DFT results

Q: What does r²SCAN ΔSCF on r²SCAN+rVV10 geometries give for a surface Mo atom (bonded to H and 10 Mo; level with the adsorbate-free surface's top heavy atom) beside intact adsorbed Hf(OtBu)4 on bare (110)-oriented molybdenum surface (at a coverage of 0.65/nm²) (remark: its lab check passed, but had no case like this)?
A: The core-level Mo 3d5/2 binding energy (from the Fermi level, calibrated to one measured line) is 227.66 eV, the core-level Mo 3d5/2 binding-energy shift (relative to the substrate's own line) is -0.23 eV, the initial-state part of the Mo 3d5/2 shift (relative to the substrate's own line) is -0.09 eV and the final-state (screening) part of the Mo 3d5/2 shift (relative to the substrate's own line) is -0.14 eV.